formula; space group; case; functional; remark; result
Pt3TeS4Se; R3; 2D form, 2-layer; DFT (LDA); doubtful; electron affinity 4.32 eV
Sc2GeN; P63/mmc; -; PET-OMat-S (machine-learned potential); without LO-TO splitting; highest Γ-point phonon frequency 459 cm^-1
MnFe3Ni2 intermetallic; P4mm; (110) surface, 4.0 Å thick layer; DFT (r2SCAN); -; magnetization M 2.51 μ_B/atom
LaIr3Zn2 intermetallic; P6/mmm; neutral B interstitial, 36-atom supercell; N12; -; electronic density of states near the Fermi level (within about 0.4 eV) 0.720 states/eV per atom
RhTeBr; P3m1; Pd dopant on a Rh site, 1 out of 9; BEEF-vdW; doubtful; "net μ_spin per cell 0.407 μB; maximum spin magnetic moment on a single atom 0.114 μB"
Y2PdGa7 intermetallic; P4mm; neutral Y vacancy defect (next to 16 Ga), 30-atom supercell; DFT-PBEsol; -; electronic density of states near the Fermi level (within about 0.4 eV) 0.322 states/eV per atom
MgAl2Se4; I-42m; -; PET-OMat-S+D3(BJ) (machine-learned potential); -; E_f -0.94 eV/atom
Mn2SCl2; C2/m; Cr substituting for Mn, 1 in 12; PBEsol+SOC; -; "net μ_spin per cell 1 μB; maximum spin magnetic moment on a single atom 4.288 μB; maximum absolute local orbital moment 0.022 μB"
Mg6InBi5 intermetallic; P-1; -; DFT-PBEsol; -; mean atomic volume 26.8 Å^3/atom
V2MoMn; P4/mmm; Re substituting for Mn, 1 in 8; DFT-PBEsol; -; electronic density of states near the Fermi level (within about 0.4 eV) 0.616 states/eV per atom
LiLa2CuO2S2; P-4m2; -; DSH; -; "computed width of the largest electronic gap close to EF 3.965 eV; computed HOMO-LUMO gap 3.965 eV"
LaY2Sc2 intermetallic; P4/mbm; -; PET-OMat-S (machine-learned potential); -; E_f 0.08 eV/atom